First-principles data

* amorphous In–Sc mixed oxide, In:Sc = 5:1 in at.%: r2SCAN (remark: a learned potential made the glass; not checked against measurements) share of Sc atoms with coordination number 4 2 %, share of Sc atoms with coordination number 5 27 %, share of Sc atoms with coordination number 6 67 %, share of Sc atoms with coordination number 7 5 %